Computed values

Compound & Space group & System & Method & Remark & Result & lab value \\
\hline
trigonal GaAl3B2N6 & P3m1 & at 12 GPa & HSE06@PBE & - & calculated smallest direct gap 5.368 eV & - \\
cubic RbF & Fm-3m & +1% uniaxial strain along [110] & LDA & - & density 4.233 g/cm³; mean distance to the nearest neighbour 2.732 Å; shortest distance from F to its first shell of neighbours 2.732 Å; longest distance from F to its first shell of neighbours 2.739 Å; mean transverse strain -0.351 % & unstrained RbF (NaCl structure, Fm-3m): density 3.844 g/cm³ (298 K, X-ray density, X-ray diffraction) \\
monoclinic Sn3GeSi2N8 & Pm & -1.5% uniaxial strain along [010] & optB88-vdW & - & mean electron effective mass 0.24 electron masses & - \\
Mg2Pb & Fm-3m & +0.75% biaxial strain in the (001) plane & PBE & without LO-TO splitting & highest zone-center phonon frequency 195 cm⁻¹ & - \\